PBE0-D3(BJ)//ωB97X-D3(BJ) gives gaseous Mo(OH)3Cl (remark: the singlet is spin-contaminated, so the true gap may be twice this) a singlet–triplet gap (ES − ET) of 38.2 kJ/mol.